Calculated properties

Formula & Space group & Case & Method & Result \\
\hline
LiCa4 intermetallic & R-3m & - & r²SCAN+rVV10 & formation energy from the elements 0.05 eV per atom \\
Ra2MgMoO6 (radium magnesium molybdenum oxide) & Fm-3m & - & r²SCAN & formation energy from the elements -2.79 eV per atom \\
LuTeBr & Pmmn & - & HSE06 & theoretical band gap 1.89 eV \\
Sc3Ni3BeSi2 (scandium nickel beryllium silicide) & P-62m & - & r²SCAN & magnetic moment per atom 0.00 μB per atom \\
LiVSi2O6 & Pbcn & - & r²SCAN+U & ferromagnetic stabilization energy at fixed geometry -20.2 meV per magnetic atom; change in the magnetic energy difference (antiparallel minus parallel) per 1% volume increase 2.93 meV per magnetic atom; (V_↑↑ − V_↑↓)/V_↑↓ 0.32 %; ratio of local moment magnitudes in the ferromagnetic state to those in the antiferromagnetic state 1.01; magnitude of the shift in the ferromagnetic stabilization energy relative to antiparallel order for a 1% larger cell volume 2.93 meV per magnetic atom; unsigned relative volume change to equalize the energies of the two spin orders 5.7 % \\
RbMgAs (rubidium magnesium arsenide) & P-6m2 & - & HSE06 & theoretical band gap 1.20 eV \\
TaCoB (tantalum cobalt boride) & Pnma & no spin & r²SCAN & density ρ 12.91 g/cm3; atomisation energy per atom 6.86 eV per atom; density of states at the Fermi level 0.71 per eV per atom \\
Cs2Zn3TeS3 & Cc & - & r²SCAN+rVV10 & density ρ 4.61 g/cm3 \\